Na2ZnCl4 (Pnma) | r2SCAN | shear modulus 8.6 GPa | Young's modulus 22.6 GPa | Poisson ratio 0.31 | density 2.40 g/cm³ | hydrostatic bulk modulus 18.9 GPa | universal anisotropy index 0.28
Np2O2Br5 (C2/m) | r²SCAN+U | volume 29.9 Å³/atom